DFT results

DFT-r2SCAN run on BaPt2Ga4 (Immm) (remark: metallic, and in good metals electrons carry most of the heat) finished: carrier thermal conductivity at 300 K according to the Wiedemann–Franz law = 42 W/mK, bulk-to-shear modulus ratio = 1.93, speed of sound (longitudinal) = 3.94 km s⁻¹, speed of sound (transverse waves) = 2.18 km s⁻¹, vm = 2.43 km s⁻¹, θD = 270 K, amorphous limit of the lattice thermal conductivity = 0.64 W/mK
DFT-r2SCAN run on Ca3Si4 (Immm) finished: mean imaginary dielectric constant ε₂ due to interband transitions at wavelengths of 800 to 2500 nm = 17
DFT-r2SCAN run on Y2Pd2Cu (Immm) finished: plasma frequency = 3.54 eV, RMS Fermi velocity = 4.47 ×10⁵ m/s, figure of merit ρ0λ = 19.2 ×10⁻¹⁶ Ω m², minimum plasma energy ħω_p = 2.78 eV, maximum plasma energy ħω_p = 4.59 eV, ρλ along the most favorable axis = 13.0 ×10⁻¹⁶ Ω m²
DFT-r2SCAN run on Rh(Se2O5)(SeO4) (Cc) finished: average rhodium spin moment with its induced spin polarisation included = 1 μB
DFT-r2SCAN run on Ca2RhTiO6 (P21/c) finished: elastic stiffness C46 = -4.4 GPa
DFT-r2SCAN run on Ca2LaAg3 (P4/mmm) finished: dNN(Ca–Ag) = 3.21 Å, dNN(La–Ag) = 3.27 Å
DFT-r2SCAN run on NaPd3Ge2 (Imma) finished: unsigned quadrupole coupling constant (QCC) of Ge = 31.1 MHz, highest Ge NQR frequency = 4.75 MHz
r2SCAN+rVV10 run on zirconium diiodide (ZrI2) (Pmn21) finished: average Bader volume of Zr = 17.4 Å³, average Bader volume of I = 39.6 Å³
r2SCAN+rVV10 run on BaSrSb2 (Cm) finished: ρλ product along the least favorable axis = 407 ×10⁻¹⁶ Ω m²
DFT-r2SCAN run on Mg10Ir19B16 (I-43m) finished: mean net atomic charge of Mg from Bader analysis = 1.65 e, mean net atomic charge of Ir from Bader analysis = -0.94 e, mean net atomic charge of B from Bader analysis = 0.08 e
r2SCAN+U run on Cs2CaU2O7 (I4/mmm) finished: cell volume per atom = 18.6 A^3/atom
r2SCAN+U run on LiCaUBr6 (P-31c) finished: energy above the hull (EAH) = 37 meV/atom, theoretical density = 4.46 g/cm³
DFT-r2SCAN run on Ca2(O2)Cl3 (C2/m) finished: unsigned quadrupole coupling constant (QCC) of O = 13.6 MHz, highest O NQR frequency = 3.61 MHz
DFT-r2SCAN run on Ag5Au (Cmmm) finished: lightness (L*) = 98, a* = -3, colour coordinate b* = 8, chroma (C*ab) = 9
DFT-r2SCAN run on La2Pt2In (P4/mbm) finished: reflectance at 450 nm = 43 %, reflectance at 550 nm = 46 %, reflectance at 633 nm = 48 %, reflectance at 650 nm = 48 %
DFT-r2SCAN run on Y2Cu2Au (P4/mbm) finished: cell volume per atom = 19.8 A^3/atom